{"formula": "RhLi7", "sg": "Fm-3m", "xc": "HSE", "remark": "doubtful: it includes the strain energy of another functional's geometry", "formation energy [eV/atom]": -0.04}
{"formula": "orthorhombic Se3 Sr4 Te1", "sg": "Imma, no. 74", "xc": "AM05", "remark": "doubtful: it includes the strain energy of another functional's geometry", "formation energy [eV/atom]": -1.93}
{"formula": "tetragonal Fe8 Sn1", "sg": "I4/mmm, no. 139", "xc": "GGA-PBEsol", "formation energy [eV/atom]": 0.13}
{"formula": "orthorhombic Ge1 Se1 Te3 Zr1", "sg": "Cmc21, no. 36", "xc": "MS1", "remark": "doubtful: it includes the strain energy of another functional's geometry", "formation energy [eV/atom]": -0.63}